First-principles data

r2SCAN+SOC run on La2Pd4GaAl3 in C222, neutral Pd vacancy (site 1 of 3), 30-atom cell finished: density of states within about 0.4 eV of the Fermi level = 0.567 states/eV per atom
DFT-PBEsol run on YTi₃Pd₁₂ in P4/mmm, neutral vacancy on the Ti sublattice (site 2 of 2), 32-atom host supercell finished: density of states within about 0.4 eV of the Fermi level = 0.592 states/eV per atom
HSE12s run on Sc2PBi in P63/mmc finished: density of states within about 0.4 eV of the Fermi level = 0.281 states/eV per atom
DFT-r2SCAN run on Hf5Ta2C7 in C2/m, neutral C vacancy (site 4 of 4), 42-atom cell finished: density of states within about 0.4 eV of the Fermi level = 0.212 states/eV per atom
HISS run on MgCu₂SnTe₄ in P4̄2m, Sb substitutional on Te, site fraction 1/16 finished: density of states within about 0.4 eV of the Fermi level = 0.197 states/eV per atom
AM05 run on Ca₂ScPd₄Ge₃ in P4̄m2, Sb substitutional on Ge (8-fold site), 16.7% Sb-doped finished: density of states within about 0.4 eV of the Fermi level = 0.551 states/eV per atom
DFT-PBEsol run on Sr2Au3Bi in Fmmm, neutral Bi vacancy, 36-atom cell finished: density of states within about 0.4 eV of the Fermi level = 0.401 states/eV per atom
r2SCAN+D3(BJ) run on YZnGa5 in P4/mmm finished: density of states within about 0.4 eV of the Fermi level = 0.320 states/eV per atom